Computed values

[r2SCAN meta-GGA] ZrTiAs2 (P63mc): average partial charge on zirconium by Bader partitioning = 1.63 e, average partial charge on titanium by Bader partitioning = 1.46 e, average partial charge on arsenic by Bader partitioning = -1.55 e
[r2SCAN meta-GGA] LaPtGeSi2 (I4mm, No. 107): average partial charge on lanthanum by Bader partitioning = 1.60 e, average partial charge on platinum by Bader partitioning = -1.81 e, average partial charge on germanium by Bader partitioning = -0.48 e, average partial charge on silicon by Bader partitioning = 0.35 e
[r2SCAN meta-GGA] Li2TlPS4 (I-42m, No. 121): average partial charge on lithium by Bader partitioning = 0.90 e, average partial charge on thallium by Bader partitioning = 0.62 e, average partial charge on phosphorus by Bader partitioning = 1.56 e, average partial charge on sulfur by Bader partitioning = -1.00 e
[r2SCAN meta-GGA] Ti4C2SbTe (P-6m2, No. 187): average partial charge on titanium by Bader partitioning = 1.52 e, average partial charge on carbon by Bader partitioning = -2.10 e, average partial charge on antimony by Bader partitioning = -0.93 e, average partial charge on tellurium by Bader partitioning = -0.96 e
[r2SCAN+rVV10] FrGdGeS4 (P212121, No. 19): average partial charge on francium by Bader partitioning = 0.85 e, average partial charge on gadolinium by Bader partitioning = 1.96 e, average partial charge on germanium by Bader partitioning = 1.40 e, average partial charge on sulfur by Bader partitioning = -1.05 e
[r2SCAN meta-GGA] Ba2SrPt9 (R-3m): average partial charge on barium by Bader partitioning = 1.25 e, average partial charge on strontium by Bader partitioning = 1.48 e, average partial charge on platinum by Bader partitioning = -0.44 e
[r2SCAN meta-GGA] CuInHfS3 (P21/m, No. 11): average partial charge on copper by Bader partitioning = 0.44 e, average partial charge on indium by Bader partitioning = 0.74 e, average partial charge on hafnium by Bader partitioning = 2.20 e, average partial charge on sulfur by Bader partitioning = -1.13 e
[r2SCAN+U] Cr2(PO4)3 (R-3c): average partial charge on chromium by Bader partitioning = 2.24 e, average partial charge on phosphorus by Bader partitioning = 3.92 e, average partial charge on oxygen by Bader partitioning = -1.35 e
[r2SCAN+rVV10] YMnInTe3 (Cmcm, No. 63): average partial charge on yttrium by Bader partitioning = 1.83 e, average partial charge on manganese by Bader partitioning = 0.85 e, average partial charge on indium by Bader partitioning = 0.59 e, average partial charge on tellurium by Bader partitioning = -1.09 e
[r2SCAN meta-GGA] RbSbO(OH)4 (P-1, No. 2): average partial charge on rubidium by Bader partitioning = 0.90 e, average partial charge on antimony by Bader partitioning = 3.07 e, average partial charge on oxygen by Bader partitioning = -1.29 e, average partial charge on hydrogen by Bader partitioning = 0.62 e
[r2SCAN meta-GGA] Sc2Pd3Ga5 (Cmc21, No. 36): average partial charge on scandium by Bader partitioning = 1.58 e, average partial charge on palladium by Bader partitioning = -1.17 e, average partial charge on gallium by Bader partitioning = 0.07 e
[r2SCAN meta-GGA] Cs3Cr2O8H (C2/c, No. 15): average partial charge on cesium by Bader partitioning = 0.91 e, average partial charge on chromium by Bader partitioning = 2.17 e, average partial charge on oxygen by Bader partitioning = -0.96 e, average partial charge on hydrogen by Bader partitioning = 0.63 e
[r2SCAN meta-GGA] K2ScF5 (C2/m, No. 12): average partial charge on potassium by Bader partitioning = 0.90 e, average partial charge on scandium by Bader partitioning = 2.22 e, average partial charge on fluorine by Bader partitioning = -0.81 e
[r2SCAN meta-GGA] La3Fe8B6 (Fmmm, No. 69): average partial charge on lanthanum by Bader partitioning = 1.34 e, average partial charge on iron by Bader partitioning = 0.15 e, average partial charge on boron by Bader partitioning = -0.87 e
[r2SCAN meta-GGA] Hf2TaPt9 (P4/mmm): average partial charge on hafnium by Bader partitioning = 2.01 e, average partial charge on tantalum by Bader partitioning = 1.80 e, average partial charge on platinum by Bader partitioning = -0.65 e
[r2SCAN+rVV10] SnTeSe (Pnma): average partial charge on tin by Bader partitioning = 0.93 e, average partial charge on tellurium by Bader partitioning = -0.14 e, average partial charge on selenium by Bader partitioning = -0.79 e
[r2SCAN meta-GGA] MgAg6Ga8 (R-3): average partial charge on magnesium by Bader partitioning = 1.52 e, average partial charge on silver by Bader partitioning = -0.31 e, average partial charge on gallium by Bader partitioning = 0.04 e
[r2SCAN+U] TlFeCr2O8 (C2/m): average partial charge on thallium by Bader partitioning = 0.92 e, average partial charge on iron by Bader partitioning = 2.03 e, average partial charge on chromium by Bader partitioning = 2.21 e, average partial charge on oxygen by Bader partitioning = -0.92 e
[r2SCAN meta-GGA] SmRu2CP (Cmcm, No. 63): average partial charge on samarium by Bader partitioning = 1.70 e, average partial charge on ruthenium by Bader partitioning = 0.02 e, average partial charge on carbon by Bader partitioning = -1.12 e, average partial charge on phosphorus by Bader partitioning = -0.62 e
[r2SCAN meta-GGA] V2Ni5Pt5 (C2/m): average partial charge on vanadium by Bader partitioning = 1.35 e, average partial charge on nickel by Bader partitioning = 0.13 e, average partial charge on platinum by Bader partitioning = -0.68 e
[r2SCAN meta-GGA] ZrNiRhZn (I-4m2): average partial charge on zirconium by Bader partitioning = 1.62 e, average partial charge on nickel by Bader partitioning = -0.55 e, average partial charge on rhodium by Bader partitioning = -1.12 e, average partial charge on zinc by Bader partitioning = 0.04 e
[r2SCAN meta-GGA] HfTi4Ta3N8 (R-3m): average partial charge on hafnium by Bader partitioning = 2.08 e, average partial charge on titanium by Bader partitioning = 1.79 e, average partial charge on tantalum by Bader partitioning = 1.99 e, average partial charge on nitrogen by Bader partitioning = -1.90 e
[r2SCAN meta-GGA] CaPt2Zn9 (I41/amd): average partial charge on calcium by Bader partitioning = 1.43 e, average partial charge on platinum by Bader partitioning = -1.25 e, average partial charge on zinc by Bader partitioning = 0.12 e
[r2SCAN meta-GGA] SrAu4In5 (C2/m, No. 12): average partial charge on strontium by Bader partitioning = 1.46 e, average partial charge on gold by Bader partitioning = -0.97 e, average partial charge on indium by Bader partitioning = 0.49 e